A-La2O3, (Hf_{La} + Vac_{La}) complex, charge -3, spin 1/2, about C1 symmetry, nucleus: La with 7 O at 2.39 to 2.74 Å, 3.88 Å from the atom with the most spin | hybrid DFT (HSE06) (remark: not fully relaxed; probably depends on the cell's size; the isotropic part lacks core polarization) | principal ¹³⁹La hyperfine value (smallest in size): -2.08 MHz | principal ¹³⁹La hyperfine value (middle in size): -2.84 MHz | principal ¹³⁹La hyperfine value (largest in size): 20.1 MHz
gas-phase dissociative electron attachment e⁻ + Mo(CO)5(NMe3) → Mo(CO)4(NMe3)⁻ + CO | ωB97M-V//ωB97X-D3(BJ) (remark: not checked against measurements) | thermochemical threshold energy at 0 K: 0.44 eV
clean, dimerized Si0.5Ge0.5(100) with p(2x2) dimer buckling, F atom (in BF2; bonded to B; one of 2 alike) of reacted BF3 (split into BF2 (on Ge) and F (on Si)), θ = 0.82 nm⁻² | HSE06 ΔSCF on r²SCAN+rVV10 geometries (remark: its lab check passed, but had no case like this; one random arrangement of the alloy; other products may be lower) | core-level F 1s binding energy (from the vacuum level of the adsorbate-free surface, calibrated to one measured line): 692.08 eV
amorphous In-Ga oxide (In:Ga = 3:1), O atom (bonded to 4 In at 2.08 to 2.23 Å), defect-free, quenched sample 5 | HSE06 on r²SCAN geometries (remark: such values missed their lab check; a learned potential made the glass; the sign means little, as η is near 1) | quadrupole coupling C_Q of ¹⁷O: -0.74 MHz